Computed values

Calculations on an ordered monolayer of the phosphonic acid C18H39O3P (R-PO(OH)2 → RPO3* + H2, R = octadecyl) on clean Ni(111) single-crystal surface (grafting density 3.85 molecules/nm², 1 per simulation cell) with BEEF-vdW on rev-vdW-DF2 geometries (remark: not checked against measurements; uncertain by about 0.2 μB) yield an adsorption-induced change in the spin magnetic moment of the ferromagnetic slab of 0.6 μB per molecule.